Task: estimate the r2SCAN+U result for AgCr(SeO$_{3}$)$_{2}$ (space group Pna2$_{1}$, orthorhombic).
Answer: net magnetic moment 0.00 μB/atom

Task: estimate the r2SCAN+U result for MnSnO(PO$_{4}$) (space group P$\bar{1}$, triclinic).
Answer: net magnetic moment 0.00 μB/atom

Q: What does DFT-r2SCAN give for Hf2CoIr2CuGa2 (space group P-4m2)?
A: The net magnetic moment is 0.00 μB/atom.

Task: estimate the DFT-r2SCAN result for La2EuS4 (space group I-42d).
Answer: net magnetic moment 1.00 μB/atom

Q: What does DFT-r2SCAN give for PbTc$_{2}$O$_{6}$ (space group R$\bar{3}$m, rhombohedral)?
A: The net magnetic moment is 0.00 μB/atom.

Q: What does DFT-r2SCAN give for Rb$_{3}$K$_{2}$OsO$_{6}$ (space group C2/m, monoclinic)?
A: The net magnetic moment is 0.08 μB/atom.

Q: What does r2SCAN+U give for Bi2FeAlO6 (space group R3)?
A: The net magnetic moment is 0.00 μB/atom.

Task: estimate the DFT-r2SCAN result for La$_{12}$Cu$_{10}$O$_{31}$ (space group C2, monoclinic).
Answer: net magnetic moment 0.00 μB/atom

Task: estimate the r2SCAN+U result for double perovskite Ca2CoWO6.
Answer: net magnetic moment 0.00 μB/atom

Task: estimate the DFT-r2SCAN result for KZr$_{2}$F$_{8}$ (space group C2/m, monoclinic).
Answer: net magnetic moment 0.09 μB/atom

Task: estimate the DFT-r2SCAN result for Cu3GeO2(PO4)2 (space group P21/m).
Answer: net magnetic moment 0.00 μB/atom

Q: What does DFT-r2SCAN give for GdMnFeSi$_{2}$ (space group I$\bar{4}$m2, tetragonal)?
A: The net magnetic moment is 0.00 μB/atom.